First-principles data

formula  case  theory  remark  ⁷¹Ga quadrupole coupling constant (C_Q) [MHz]
amorphous InGaZnO4 generated with a cooling rate of 270 K/ps  Ga atom (bonded to 4 O; 2.37 Å from the defect) at interstitial H (charge -1; as a hydroxyl; nearest metals Ga at 2.4 Å, In at 2.5 Å, Zn at 2.6 Å, In at 2.7 Å and Zn at 2.7 Å)  LAK on r2SCAN geometries  such values missed their lab check; a learned potential made the glass; it may ionize in a larger cell; metals trap two of the electrons, and in HSE06 such forms are almost never as stable as charge +1; includes a lasting rearrangement of the glass  -22.6